formula & case & method & remark & result \\
\hline
atomic Br adlayer on Mo(111) & simulation cell of 1.2 nm² in the surface plane & optB88-vdW//rev-vdW-DF2 & the surface itself rearranges & mean formation energy per adsorbate (12.5 per nm², against Br2(g)) -1.72 eV \\
an adlayer of atomic I on Al-terminated θ-CuAl2(001) & 1.46 nm² cell & r²SCAN+rVV10//rev-vdW-DF2 & not checked against measurements; the surface itself rearranges & mean formation energy per adsorbate (7.5 per nm², against I2(g)) -1.50 eV; mean formation energy per adsorbate (8.2 per nm², against I2(g)) -1.42 eV \\
an adlayer of atomic Si on W(110) & 1.14 nm² cell & RPBE//rev-vdW-DF2 & lies above a mixture of thinner and denser layers in rev-vdW-DF2 & mean formation energy per adsorbate (7.9 per nm², against SiH4(g) and H2(g)) -0.90 eV \\
an adlayer of atomic C on Al/Ru-terminated RuAl(110) & 1.01 nm² cell & RPBE//rev-vdW-DF2 & not checked against measurements; the surface itself rearranges; at best metastable in rev-vdW-DF2 & mean formation energy per adsorbate (11.8 per nm², against CH4(g) and H2(g)) 2.88 eV \\